Calculated properties

Calculations on orthorhombic Ga$_8$PAs$_6$Sb in Pmm2 (+2% biaxial strain in the (001) plane, other dimensions held) with GFN1-xTB (tight binding) yield a strain energy E$_s$ of 7.391 meV/atom and an average in-plane stress (σ$_{xx}$ + σ$_{yy}$)/2 (tensile > 0) of 2.317 GPa.
With GGA-PBEsol, we obtain for orthorhombic Mn$_5$FeSn$_2$ in Amm2 an electronic DOS in a window of about ±0.2 eV centered on the Fermi energy of 0.801 states/eV per atom, a spin polarisation near the Fermi level of 19.91 % and a largest on-site spin moment of 1.615 μ_B.
Calculations on orthorhombic InGaAsSb in Pmm2 (-1.2% biaxial strain in the (001) plane) with PET-MAD-S 1.6 (machine-learned potential) yield an atomic volume of 28.3 Å³/atom.
With GGA-PBEsol, we obtain for monoclinic Ga$_2$Al$_3$NP$_4$ in Cm (remark: doubtful) an electron band mass of 0.48 m_0.